{"formula": "Na2MgGeTe4", "sg": "I-4", "xc": "r2SCAN+rVV10", "net moment [μB/atom]": 0.00}
{"formula": "trinickel boride", "sg": "R-3c", "xc": "DFT (r2SCAN)", "bulk modulus [GPa]": 211}